Computed values

Crystal	Space group	Case	Theory	Average distance from the Mn site to its 6 nearest neighbors [Å]
MnNiO₂	Cmmm	on the lattice of MgNiO2	PBEsol	2.078
Ag₂MnInO₄	C2/m	-	PBEsol	2.040